Task: estimate the r²SCAN+rVV10//rev-vdW-DF2 result for H atom transfer from adsorbed CH₃CHO to the Al-terminated RuAl(100) surface, leaving CH₃CO* (remark: not checked against measurements).
Answer: reaction energy (each species adsorbed separately) 0.44 eV

Q: What does PBE0-D3(BJ)//ωB97X-D3(BJ) give for the reaction SiCl₂(SH)(g) + e⁻ → SiCl(SH)⁺(g) + Cl⁻(g) + e⁻ (remark: not checked against measurements)?
A: The thermochemical threshold energy at 0 K is 8.39 eV.

Q: What does PBE0-D3(BJ)//ωB97X-D3(BJ) give for the gas-phase ion-pair formation e⁻ + ZrCpMe2 → ZrCpMe⁺ + CH3⁻ + e⁻ (remark: not checked against measurements)?
A: The thermochemical threshold energy at 0 K is 8.70 eV.

Task: estimate the r²SCAN-D4//ωB97X-D3(BJ) result for the gas-phase dissociative electron attachment e⁻ + GaMe3(NH3) → GaMe2(NH3) + CH3⁻ (remark: not checked against measurements).
Answer: thermochemical threshold energy at 0 K 3.20 eV

Task: estimate the r²SCAN+rVV10 result for a full inhibitor layer of N,N-dimethylaniline (bound by PhNMe2 → C8H10N* + ½ H2) on bare TiN(100) slab (1.78 nm² supercell, coverage of 2.2 molecules/nm²) (remark: this method missed its lab check on layers' densities and losses; its electronic state is in doubt).
Answer: mean reaction energy per molecule -0.84 eV and reaction energy of putting back the most weakly held molecule -1.07 eV

Task: estimate the r²SCAN+rVV10 result for the reaction [C4H12NSi]H* + Ru(EtCp)2 → [C4H12NSi]Ru(EtCp)* + EtCpH (Ru(EtCp)2 = bis(ethylcyclopentadienyl)ruthenium) at a full inhibitor layer of bis(dimethylamino)dimethylsilane (bound by SiMe2(NMe2)2 + 2 H* → SiC4H13N* + C2H7N; 2.0 per nm²), less one molecule per cell, on native oxide of tungsten, modeled as amorphous WO₃ with 4.1 OH per nm² (A = 1.46 nm² per cell) (remark: not checked against measurements; one patch of a glass that a learned potential made).
Answer: transition-state energy (relative to the separated reactants) 2.36 eV, activation barrier (from the adsorbed state) 3.45 eV and reaction energy (from the separated reactants to the adsorbed products) 1.39 eV

Q: What does r²SCAN+rVV10 give for the reaction C3H8(g) → CH(CH3)2* + H* (dissociative adsorption; CH(CH3)2 goes to the Si atom and H to the C atom) at two bonded surface atoms (bare Si and bare C) on 4H-SiC(112̄0) that is otherwise covered with H (A = 1.07 nm² per surface cell) (remark: this method missed its lab check on barriers; a lower path may exist)?
A: The activation barrier (from the adsorbed state) is 1.35 eV, the transition-state energy (relative to the separated reactants) is 0.92 eV, the reverse barrier is 3.31 eV and the overall barrier (largest rise from any state to a later one) is 1.35 eV.

Q: What does r²SCAN+rVV10 give for an Er-on-W substitution in 2H-WS₂ [P6₃/mmc] (remark: this charge state isn't settled)?
A: The Bader charge of the Er atom (defect charge -1) is 1.64 e.

Q: What does r²SCAN+rVV10 give for the reaction Sn(CH3)2* + 2 F* → Sn vacancy + SnF2(CH3)2(g) at a top Sn atom (originally bonded to 6 F) on (001) surface of SnF₄ (surface area of 1.65 nm² per cell) (remark: not checked against measurements; a state may be metastable)?
A: The desorption energy of the etch product is 3.50 eV.

Task: estimate the scalar-relativistic r²SCAN result for an isolated pair of neutral Na and Al atoms (lowest electronic state found, positive if the Al end is positive).
Answer: dipole moment (0.1 Å apart) -0.35 D, dipole moment (0.125 Å apart) -0.69 D, dipole moment (0.15 Å apart) -0.90 D, dipole moment (0.2 Å apart) -1.20 D, dipole moment (0.25 Å apart) -1.46 D and dipole moment (0.3 Å apart) -1.70 D

Q: What does ωB97M-V//ωB97X-D3(BJ) give for the gas-phase DEA reaction HO₂ + e⁻ → O₂⁻ + H (parent molecule: hydroperoxyl radical) (remark: not checked against measurements)?
A: The thermochemical threshold energy at 0 K is 1.66 eV.

Q: What does LAK on r²SCAN geometries give for an In atom (neighbours O at 2.04, 2.09, 2.10, 2.18 and 2.33 Å; nearest metal Ga at 2.98 Å; 4.19 Å from the defect) at an O vacancy (charge +1; the missing O was bonded to 2 In and 1 Ga; nearest metals Ga at 2.0 Å, In at 2.3 Å, In at 2.6 Å, Zn at 2.8 Å and In at 3.1 Å) in melt-quenched amorphous InGaZnO₄ (quench rate 270 K/ps) (remark: a learned potential made the glass; this form is never the stable one in HSE06)?
A: The net s spin on the atom (in its PAW sphere) is 0.005 electrons, the net p spin on the atom (in its PAW sphere) is 0.001 electrons and the net d spin on the atom (in its PAW sphere) is 0.000 electrons.